Calculations on Ba2PrRuO6 (P4/mmm) (P4/mmm order with 67% unlike pairs) with HSE12s yield a magnetic moment per atom of 0.30 Bohr magnetons per atom. Calculations on CClN (R3m) with HISS+SOC yield a calculated lowest direct bandgap of 8.401 eV. Calculations on AgAlSiTe4 (I-4) (+2.4% uniaxial strain along [001], other dimensions held) with DFT-LDA yield a m_e* of 0.54 m₀. With r²SCAN+D3(BJ), we obtain for C18H10Te4 (P-1) a density of 2.945 g cm⁻³, a nearest-neighbor distance averaged over all atoms of 1.286 Å, a cell length a of 7.000 Å, a cell length b of 7.434 Å, a c of 8.798 Å and a mean first-shell distance ⟨R⟩ for the Te site of 2.065 Å. With SevenNet-l3i5 (machine-learned potential), we obtain for tantalum manganese phosphide (TaMn2P2) (I4/mmm) (remark: doubtful: it relaxed to a cell whose proportions differ from the given one's by over 8%; without LO-TO splitting) a highest optical phonon frequency at Γ of 441 1/cm. Calculations on magnesium copper indium selenide (Mg2CuInSe4) (P1) (Cm order with 54% unlike pairs) with DFT (PBEsol) yield a mean atomic volume of 25.1 Å^3/atom. With DFT (PBEsol), we obtain for strontium arsenide (Sr3As2) (Fdd2) a density of 3.841 g cm⁻³, a nearest-neighbor distance averaged over all atoms of 3.051 Å, a cell length a of 10.63 Å, a cell length b of 11.87 Å, a c of 11.31 Å and a minimum distance from Sr to any other atom of 3.043 Å. Calculations on copper zinc gallium telluride (Cu2ZnGaTe4) (I-4) (-0.5% uniaxial strain along [100]) with r2SCAN meta-GGA yield a D(E) averaged from about 0.2 eV below to about 0.2 eV above E_F of 0.438 states/eV per atom, a strain energy per atom of 0.130 meV per atom and a uniaxial stress (tension positive) of -0.313 GPa.